Q: What does PBEsol+SOC give for a (110)-oriented surface of RuCoCu2 (P4/mmm) (film thickness 3.5 Å)?
A: The vacuum work function is 4.78 eV.